PdAgCuSb (space group P3m1) | DFT-PBEsol | density: 9.658 g/cm3 | average nearest-neighbor distance: 2.670 Å | a-axis lattice constant: 3.125 Å | length of lattice vector c: 8.122 Å | mean distance d_avg of the 12 nearest atoms from the Sb site: 2.923 Å